Mo2Rh3 (space group P-3m1); PBEsol; energy of formation 0.1 eV per atom
ordered Sc0.875In0.125N (space group Cmmm, #65); r2SCAN; lattice constant a 6.393 Å; lattice constant b 18.15 Å; lattice constant c 3.206 Å; density 4.835 g/cm³; mean distance to the nearest neighbour 2.241 Å
SbBN2 (space group P-3m1, #164); SCAN (remark: doubtful: it includes the strain energy of another functional's geometry); energy of formation 0.4 eV per atom
Cd2ZnS2Se (space group P3m1, #156); PBE; volume 25 Å³ per atom
ordered InP0.25As0.75 (space group Cmm2, #35), +1.2% biaxial strain in the (100) plane; PET-OMAD-S+D3(BJ) (machine-learned potential); volume 27 Å³ per atom
CaCdF4 (space group P4/mmm, #123), -1.6% biaxial strain in the (100) plane; HSE06; calculated band gap 6.2 eV
Ga4AlAs4Sb (space group Imm2), -3.6% uniaxial strain along [001], other dimensions held; GW (G0W0@PBEsol); calculated smallest direct gap 0.977 eV
BaCaTi2O6 (space group P4mm), on the lattice of BaSrTi2O6; WC; hole mass (harmonic mean over directions) 1.536 m_e